{"formula": "Pb₃Ti₂SnO₉", "sg": "No. 6", "case": "-1.6% uniaxial strain parallel to [010]", "xc": "MACE-MPA-0 (machine-learned potential)", "volume [A^3/atom]": 14.7}
{"formula": "InNaO", "sg": "P4/mmm", "case": "+0.75% biaxial strain in the (110) plane", "xc": "PBE", "volume [A^3/atom]": 17.7}
{"formula": "Hf₅CN₄", "sg": "No. 166", "xc": "PET-OMat-S (machine-learned potential)", "volume [A^3/atom]": 11.8}
{"formula": "Mg₂Zn₃O₅", "sg": "No. 119", "case": "+0.75% uniaxial strain parallel to [001]", "xc": "PBEsol", "volume [A^3/atom]": 11.9}